First-principles data

N₂ as a molecular interstitial in an amorphous oxide with cation composition In:Ga = 1:2 | HISS (remark: a learned potential made the glass; not checked against measurements; a lower hop is often missed; one hop doesn't show how mobile it is) | std. dev. among sites neighboring voids of the lowest single-hop Ea for N₂ migration (charge 0) 0.77 eV
interstitial N₂ molecule in 2:1:2 amorphous In-Ga-Zn oxide (ratio In:Ga:Zn) | DFT-HSE06 (remark: a learned potential made the glass; not checked against measurements; a lower hop is often missed; one hop doesn't show how mobile it is) | std. dev. among sites neighboring voids of the lowest single-hop Ea for N₂ migration (charge 0) 0.68 eV
interstitial N₂ molecule in 5:1:3 amorphous In-Ga-Zn oxide (ratio In:Ga:Zn) | HISS (remark: a learned potential made the glass; not checked against measurements; a lower hop is often missed; one hop doesn't show how mobile it is) | std. dev. among sites neighboring voids of the lowest single-hop Ea for N₂ migration (charge 0) 0.86 eV